{"formula": "amorphous InGaZnO_x (In/Ga/Zn molar ratio 2/3/1)", "case": "O atom (neighbours Ga at 1.87 Å (which has 3 O), Ga at 1.87 Å (4 O), Ga at 1.96 Å (4 O); 3.08 Å from the defect) at an O vacancy (charge +1; the missing O was bonded to 2 In and 2 Ga; nearest metals Ga at 1.8 Å, Ga at 2.1 Å, In at 2.2 Å, In at 2.5 Å and Zn at 3.3 Å)", "xc": "LAK on r2SCAN geometries", "remark": "not checked against measurements; a learned potential made the glass; this form is never the stable one in HSE06", "isotropic ¹⁷O hyperfine coupling [MHz]": -58.1, "principal ¹⁷O hyperfine value (smallest in size) [MHz]": -50.6, "principal ¹⁷O hyperfine value (middle in size) [MHz]": -50.7, "principal ¹⁷O hyperfine value (largest in size) [MHz]": -72.9}
{"formula": "reduced-density amorphous InGaZnO4 (ρ = 5.53 g cm⁻³)", "case": "O atom (neighbours Ga at 1.89 Å (which has 4 O), Zn at 2.07 Å (5 O), In at 2.18 Å (5 O), In at 2.34 Å (6 O); H at 2.25 Å; 2.25 Å from the defect) at interstitial H (charge 0; as H on metal; nearest metals Zn at 1.8 Å, In at 2.4 Å, Zn at 2.5 Å, In at 2.9 Å and Ga at 3.2 Å)", "xc": "LAK on r2SCAN geometries", "remark": "a learned potential made the glass; this form is never the stable one in HSE06", "isotropic ¹⁷O hyperfine coupling [MHz]": -54.3, "principal ¹⁷O hyperfine value (smallest in size) [MHz]": -41.4, "principal ¹⁷O hyperfine value (middle in size) [MHz]": -41.7, "principal ¹⁷O hyperfine value (largest in size) [MHz]": -79.8}
{"formula": "amorphous GaZnO_x (Ga/Zn = 2/1)", "case": "O atom (neighbours Ga at 1.84 Å (which has 3 O), Zn at 1.92 Å (4 O), Ga at 2.18 Å (5 O); 2.02 Å from the defect) at an O vacancy holding one H (charge 0; as H on metal; the missing O was bonded to 2 Ga and 1 Zn; nearest metals Zn at 1.8 Å, Ga at 1.8 Å, Ga at 2.4 Å, Ga at 3.0 Å and Ga at 3.3 Å)", "xc": "HSE06 on r2SCAN geometries", "remark": "not checked against measurements; a learned potential made the glass; this form is never the stable one in HSE06", "isotropic ¹⁷O hyperfine coupling [MHz]": -72.0, "principal ¹⁷O hyperfine value (smallest in size) [MHz]": -48.0, "principal ¹⁷O hyperfine value (middle in size) [MHz]": -49.0, "principal ¹⁷O hyperfine value (largest in size) [MHz]": -119}
{"formula": "amorphous InGaO_x (In/Ga = 1/2)", "case": "O atom (neighbours Ga at 1.89 Å (which has 5 O), In at 2.07 Å (5 O), In at 2.19 Å (5 O); 2.36 Å from the defect) at an O vacancy (charge +1; the missing O was bonded to 1 In and 2 Ga; nearest metals Ga at 1.8 Å, Ga at 1.9 Å, In at 2.0 Å, Ga at 3.0 Å and Ga at 3.3 Å)", "xc": "LAK on r2SCAN geometries", "remark": "not checked against measurements; a learned potential made the glass; this form is never the stable one in HSE06", "isotropic ¹⁷O hyperfine coupling [MHz]": -87.0, "principal ¹⁷O hyperfine value (smallest in size) [MHz]": -75.0, "principal ¹⁷O hyperfine value (middle in size) [MHz]": -76.0, "principal ¹⁷O hyperfine value (largest in size) [MHz]": -110}